- chromium manganese gallium nitride (CrMn2GaN) (space group P4/mmm, #123): DFT-LDA lattice parameter along the a axis 3.714 Å, c lattice constant 7.404 Å, volumetric mass density 7.986 g/cm³, average nearest-neighbor distance 2.000 Å, shortest Cr–neighbor distance in the first coordination shell 1.857 Å, d_max from Cr to its first coordination shell 1.857 Å